AuIn2Se in Cmc2_1, orthorhombic was studied in r2SCAN+rVV10, where its absorption cross section per particle volume (C_abs/V) for a small sphere immersed in water, 400 to 700 nm equals 17 μm²/μm³ and its absorption cross section per particle volume (C_abs/V) for a small sphere immersed in water, 700 to 1350 nm equals 5.6 μm²/μm³.

Within r2SCAN meta-GGA, MnPdPt2 in I4/mmm is found to have a theoretical band gap in the presence of spin-orbit coupling of 0.00 eV.

Within r2SCAN + SOC, CsVCl3 (cesium vanadium trichloride) in P6_3/mmc, hexagonal is found to have a vanadium orbital moment m_orb for S ∥ c of -0.023 μ_B and a V orbital magnetic moment (spin quantization axis along a) of -0.021 μ_B.

FeSn4 in P4/mmm was studied in r2SCAN + SOC, where its magnetocrystalline anisotropy constant equals -0.90 MJ/m³ and its anisotropy energy E_ani equals -0.68 meV per magnetic atom.

Ta3Ru2Rh in P4/mmm, tetragonal was studied in r2SCAN meta-GGA, where its electric field gradient (EFG) Vzz at ruthenium nuclei equals 0.88 ×10²¹ V/m², its Ru-site field-gradient asymmetry parameter equals 0.00, its magnitude of CQ(Ru) equals 9.80 MHz, its highest Ru NQR frequency equals 2.94 MHz, its electric field gradient (EFG) Vzz at rhodium nuclei equals -1.34 ×10²¹ V/m² and its Rh-site field-gradient asymmetry parameter equals 0.00.

Within HSE06 hybrid DFT, C9H10 in P2_1/c, monoclinic is found to have a theoretical energy gap of 4.04 eV.

PdPtCuAl in F-43m was studied in r2SCAN meta-GGA, where its average Bader volume of Pd equals 17.3 Å^3, its average Bader volume of Pt equals 21.5 Å^3, its average Bader volume of Cu equals 10.4 Å^3 and its average Bader volume of Al equals 5.4 Å^3.

Within r2SCAN shifted to the HSE06 gap + SOC, Li3PoO3(OH) in P2_1/m, monoclinic is found to have a photon energy hν at the 1 per micron onset of direct absorption of 4.63 eV, a theoretical blueshift of the absorption onset from the bandgap of 0.20 eV, a photon energy hν at the 10 per micron onset of direct absorption of 4.77 eV, a direct optical absorption coefficient α at λ = 589 nm of 0.00 per μm and an ideal solar cell efficiency η (thickness L = 0.5 μm, direct absorption) of 0.0 %.

Mg6Pd5Sn in Immm, orthorhombic was studied in r2SCAN meta-GGA, where its average Bader volume of Mg equals 5.7 Å^3, its average Bader volume of Pd equals 27.3 Å^3 and its average Bader volume of Sn equals 29.7 Å^3.

Within r2SCAN meta-GGA, Bi3O4At in P4/mmm is found to have a 6p orbital population per At atom (occupied states) of 5.4 and a band center ε_6p − E_VBM of occupied At states of -1.67 eV.

Cu2NiBr8 in P-1, triclinic was studied in r2SCAN+U+rVV10 shifted to the HSE06 gap, where its theoretical blueshift of the absorption onset from the bandgap equals 0.12 eV, its photon energy hν at the 10 per micron onset of direct absorption equals 1.84 eV, its direct optical absorption coefficient α at λ = 589 nm equals 19 per μm and its ideal solar cell efficiency η (thickness L = 0.5 μm, direct absorption) equals 26.4 %.

Within r2SCAN+rVV10, Y6BiAs4 in Cmcm, orthorhombic is found to have an average Bader volume of Y of 18.0 Å^3, an average Bader volume of Bi of 47.3 Å^3 and an average Bader volume of As of 33.9 Å^3.

Sr5MgIn4 in P4/mmm, tetragonal was studied in r2SCAN meta-GGA, where its shear modulus μ equals 17.9 GPa, its Young's modulus equals 44.5 GPa, its Poisson's ratio equals 0.24, its density ρ equals 4.50 g/cm3, its bulk modulus equals 28.4 GPa and its AU equals 2.1.

Within r2SCAN meta-GGA, PdIrTe3 in Cmc2_1, orthorhombic is found to have a DOS(EF) of 0.65 per eV per atom.

Within r2SCAN+U+rVV10, (NH4)2MnCl4·2H2O in I-42m, tetragonal is found to have an ab-plane hole mass of 1.9 mₑ.

Cs2SeOF4 in Cmcm, orthorhombic was studied in r2SCAN shifted to the HSE06 gap, where its refractive index at 589 nm for light polarized along a equals 1.65, its refractive index along the b axis at 589 nm equals 1.58 and its refractive index along the c axis at 589 nm equals 1.64.